[r²SCAN] YZrZn2 (space group P4/mmm), (110) surface, 7.2 Å thick layer: nearest-neighbor distance averaged over all atoms = 2.877 Å, separation of the film's two opposite outermost atomic planes = 5.367 Å, min. internuclear distance = 2.798 Å